formula; symmetry; theory; result
RaCoO₂Br; Cmcm; r2SCAN+U; Co-projected spin moment magnitude from a calculation with spin-orbit coupling 1.74 μB
Cu₂GeSeS₂; Imm2; DFT-r2SCAN; "N_3d(EF) of Cu in states/(eV·Cu atom) 0.019; N_4s(EF) of Ge in states/(eV·Ge atom) 0.003; N_4p(EF) of Ge in states/(eV·Ge atom) 0.003; N_4p(EF) of Se in states/(eV·Se atom) 0.006; N_3p(EF) of S in states/(eV·S atom) 0.017"
NbVGe₄; C2/m; DFT-r2SCAN; "C44 156 GPa; C55 126 GPa; C66 152 GPa; C15 -14.4 GPa; C25 -16.5 GPa; C35 39.6 GPa"
smirnite (Bi₂O₂(TeO₃)); -; r2SCAN+rVV10; B0 54 GPa
C₁₉H₁₂F₅NO₂S; P-1; r2SCAN+rVV10; "magnitude of e²qQ/h at the S site 8.59 MHz; position of the highest-frequency peak in the sulfur NQR spectrum 4.34 MHz"
Ca₂AlCrO₅; Ima2; r2SCAN+U; "maximum local spin magnetic moment μ_spin within a sphere 2.35 μB; avg. spin splitting (VBM − 1 eV to VBM) 0.003 eV; mean spin splitting ⟨ΔEs⟩ of the empty bands (lowest 1 eV) 0.026 eV; energy difference E_non-AM − EAM between the most stable non-altermagnetic and altermagnetic orders 0.3 meV per magnetic atom"
CaMg₄Ga; Pmma; DFT-r2SCAN; "number of 4s electrons per gallium atom in filled states 1.7; gallium 4s band centre (filled states only, Fermi level at zero) -6.43 eV; number of 4p electrons per gallium atom in filled states 4.0; gallium 4p band centre (filled states only, Fermi level at zero) -2.31 eV"
CsSr₂UO₅; Immm; r2SCAN+U; "m*_DOS (electrons) 2.6 m_0; effective density of states in the conduction band at room temperature 1.1e+20 cm⁻³; energy of the next same-spin conduction band above the lowest conduction band 0.13 eV; hole density-of-states effective mass 32 m_0; effective DOS Nv (T = 300 K) 4.5e+21 cm⁻³; VB1–VB2 splitting in the spin channel of the VBM 1.29 eV"